When TlCdRhF6 in P312, No. 149 is calculated with HSE06, the density is 5.275 g/cm³, the mean distance to the nearest neighbour is 2.104 Å, the lattice constant a is 5.697 Å and the mean distance from the F site to its 2 nearest neighbours is 2.116 Å. When SnSi2 in I4_1/amd, No. 141 ((001) in-plane biaxial strain of -0.75%) is calculated with GFN1-xTB (tight binding), the energy relative to the unstrained cell is 0.863 meV/atom and the mean in-plane stress, positive in tension is -0.745 GPa.